Simulation summary

r2SCAN+rVV10 run on 5-layer WS2 with AbA BcB AbA CaC AbA stacking, sites lettered from the bottom, anions in capitals finished: lattice constant set equal to that of the freestanding monolayer = 3.173 Å, electrostatic potential difference (vacuum above minus vacuum below) = 2.2 mV, OOP 2D polarization (positive when pointing up) = 0.019 pC/m
r2SCAN+rVV10 run on HfF4(100), reaction Hf(hfac)* + F* + Hhfac(g) → Hf(hfac)2* + HF(g) at a top Hf atom (originally bonded to 6 F), 1.52 nm² cell (remark: not checked against measurements; a state may be metastable; crowded by its periodic images) finished: reaction energy of ligand uptake = -0.08 eV
RPBE on rescaled r2SCAN geometries run on CuAl2 (space group I4/mcm), bound N–vacancy pair, with the vacancy on the Cu site,, N next to 4 Al (remark: not checked against measurements) finished: Eb of interstitial N to the vacancy (no ZPE, Eb > 0 for attraction) = 0.20 eV, N–vacancy binding energy (relative to interstitial N, positive for attraction, with r2SCAN ZPE correction) = 0.20 eV
HISS run on V_O + H + F complex near the a-Al2O3/a-InGaZnO4 interface, 2.0 Å into the amorphous Al2O3 from interface 1 (remark: one site in one model; shallow levels aren't counted) finished: stable charge q between the valence and conduction band edges of a-InGaZnO4 = 2 e
LAK on r2SCAN geometries run on a-Ga-Zn-O (cation ratio Ga:Zn = 1:1), O atom (neighbours Ga at 1.84 Å (which has 4 O), Ga at 1.87 Å (3 O), Zn at 1.96 Å (3 O); 3.02 Å from the defect) at an O vacancy holding two H (charge +1; as H2; the missing O was bonded to 2 Ga and 2 Zn; nearest metals Ga at 1.9 Å, Zn at 2.4 Å, Zn at 3.0 Å, Zn at 3.0 Å and Ga at 3.1 Å) (remark: not checked against measurements; a learned potential made the glass; this form is never the stable one in HSE06) finished: isotropic hyperfine interaction constant of the ¹⁷O nucleus = -153 MHz, ¹⁷O hyperfine principal value (smallest in magnitude) = -143 MHz, intermediate-magnitude ¹⁷O A-tensor principal component = -143 MHz, largest-magnitude ¹⁷O A-tensor principal component = -173 MHz
PBE0-D3(BJ)//ωB97X-D3(BJ) run on gas-phase ion-pair formation e⁻ + MgH(iPr) → MgH⁻ + iPr⁺ + e⁻ (remark: not checked against measurements) finished: thermodynamic threshold (T = 0 K) = 8.56 eV
DD-r2SCAN + one-dimensional multiphonon theory with HSE06 coupling run on β-Ga2O3 (space group C2/m), Pt on Ga's site, on the Ga site with 6 O neighbours at a mean 2.00 Å, net spin 1 μB at charge 0 and 0 μB at charge -1 (remark: a lower electronic state was found; such values missed their lab check badly, and real capture can be far faster) finished: direct nonradiative multiphonon electron capture cross section at room temperature, initial charge state 0 = 1.7e-16 cm²
transition-state theory on optB88-vdW//r2SCAN+rVV10 run on bare Ru(0001), reaction HfCpCl3 → Hf(C5H5)Cl2* + Cl* (HfCpCl3 = trichloro(cyclopentadienyl)hafnium) at a full inhibitor layer of acetylacetone (enol) (bound by Hacac → C5H7O2* + ½ H2; 2.5 per nm²), less one molecule per cell,, 1.57 nm² cell, gas at 10 Pa (remark: not checked against measurements; an unconfirmed saddle; the inhibitors move aside, over an unknown barrier; with estimated vibrations) finished: Arrhenius activation energy at 250 °C, relative to the adsorbed state = 0.33 eV, log10 of the forward rate constant from the adsorbed state (s⁻¹) at 250 °C = 10.0, log10 of the rate constant of the reverse reaction in s⁻¹ at 250 °C = 4.8, log10 of the one-way (forward) rate per site in s⁻¹ at 250 °C, with no reverse reaction = 4.1